- Ca$_2$ScBiO$_6$ in P2$_1$/c, monoclinic, (010) slab, 11.5 Å thick film: r2SCAN electron affinity 4.65 eV
- Ca$_4$Mg in P$\bar{4}$2$_1$c, tetragonal: MEAM (force field) volume 39.9 Å³/atom